HSE06 predicts that In3GaP2As2 [P3m1] has a computed minimum direct band gap of 0.738 eV.